DFT results

otherwise H-terminated Si(001)-(2×1), reaction BH3(g) → BH2* + H* (dissociative adsorption) at the two atoms of one dimer (bare Si and bare Si), 2.36 nm² surface cell
functional: r2SCAN+rVV10
remark: this method missed its lab check on barriers; a higher saddle may lie on the way; the saddle covers only a later part of the step
activation barrier (from the start of the path): 0.05 eV
transition-state energy (relative to the separated reactants): -2.25 eV
reverse barrier: 0.05 eV

α-cristobalite SiO2(101) with 4.9 Si-H per nm², reaction Si-H* + HfCl4 → Si-Cl* + HfHCl3, 1.63 nm² cell
functional: rev-vdW-DF2//r2SCAN+rVV10
remark: r2SCAN+rVV10 missed its lab check on barriers
activation barrier (from the adsorbed state): 1.14 eV
transition-state energy (relative to the separated reactants): 0.81 eV

β-Si3N4(0001) with 6.0 OH and 6.0 NH per nm², carrying the product of O-H* + MoO2Br2 → O-MoO2Br* + HBr, reaction MoO2Br* + H2 → MoHO2* + HBr, 1.50 nm² cell
functional: ωB97M-V//r2SCAN+rVV10
remark: not checked against measurements; the reference surface relaxed to a lower form; the slab has a lower form
activation barrier (from the adsorbed state): 1.51 eV
transition-state energy (relative to the separated reactants): 1.41 eV
reaction energy (from the separated reactants to the adsorbed products): 0.91 eV
reaction energy (from the separated reactants to the separated products): 1.25 eV
desorption energy of the gaseous product: 0.34 eV

otherwise bare Ge(001)-(2×1) strained +1.5% in plane, reaction BH2* → BH* + H* (decomposition of an adsorbed fragment; the group's H moves to a surface Ge atom that is three or more bonds from its site, and its B atom bonds to a surface Ge atom that is bonded to its site) at the two atoms of one dimer (Ge-BH2 and Ge-H), 2.64 nm² surface cell
functional: rev-vdW-DF2//r2SCAN+rVV10
remark: r2SCAN+rVV10 missed its lab check on barriers; the surface rearranged as it relaxed
activation barrier: 1.61 eV
reverse barrier: 1.02 eV

Si0.5Ge0.5(100), with OH on each dimer's Si and H on its Ge, on alternate sides of the row, reaction O-H* + MoO2Cl2 → O-MoO2Cl* + HCl (first ligand exchange), 1.22 nm² surface cell
functional: r2SCAN+rVV10
remark: this method missed its lab check on barriers; one random arrangement of the alloy
activation barrier (from the adsorbed state): 0.66 eV
transition-state energy (relative to the separated reactants): -0.23 eV
reverse barrier (from the adsorbed products): 0.64 eV
overall barrier (largest rise from any state to a later one, desorption included): 0.66 eV

hydroxylated monoclinic HfO2(001), with 7.6 bridging OH per nm², etch step *Hf + *OH + HI(g) → *Hf-I + H2O(g) (HI turning OH into H2O), 1.06 nm² cell
functional: RPBE//r2SCAN+rVV10
remark: not checked against measurements; a barrierless path may exist
activation barrier (from the adsorbed state): 0.05 eV
transition-state energy (relative to the separated reactants): 0.21 eV
reverse barrier (from the adsorbed products): 0.48 eV
overall barrier (largest rise from any state to a later one, desorption included): 0.31 eV

a-Si:H with 10 at.% H (H₁₂Si₁₀₈ model), reaction Si-H + H2 → Si-H + H2 of one molecule with one Si-H bond, averaged over 3 representative bonds
functional: rev-vdW-DF2 on r2SCAN+rVV10 geometries
remark: barely checked against measurements; a learned potential made the glass; probably about 0.2 eV too low, to judge by coupled cluster on molecules
activation barrier (from the molecule's lowest state beside the bond): 2.21 eV

W(110) with 3.5 O per nm² on its terrace, etch step *WO2 + *O → WO3(g) (the W is an adatom, and takes O from the terrace), 1.13 nm² cell
functional: rev-vdW-DF2//r2SCAN+rVV10
remark: not checked against measurements
activation barrier: 0.75 eV
reverse barrier (from the adsorbed products): 0.17 eV
overall barrier (largest rise from any state to a later one, desorption included): 6.49 eV

clean TiN(100) surface, reaction BuCN → C5H8N* + H* (by C-H scission, with the H going to the surface's N; BuCN = pentanenitrile), 1.16 nm² supercell
functional: r2SCAN+rVV10
remark: this method missed its lab check on barriers
activation barrier (from the adsorbed state): 1.15 eV
transition-state energy (relative to the separated reactants): 0.09 eV